Within HSE06 on r2SCAN geometries, a Ga atom (with a share of the trapped electrons; neighbours O at 1.85, 1.92 and 1.96 Å; nearest metal In at 2.76 Å; 1.69 Å from the defect) at an O vacancy (charge 0; the missing O was bonded to 1 In, 1 Ga and 2 Zn; nearest metals Ga at 1.7 Å, In at 1.8 Å, Zn at 2.5 Å, Zn at 2.6 Å and Ga at 3.4 Å) in a-InGaZnO4 (cooling rate 270 K/ps) (remark: such values missed their lab check; a learned potential made the glass) is found to have a C_Q(⁷¹Ga) of -20.5 MHz and a quadrupolar asymmetry of 0.87.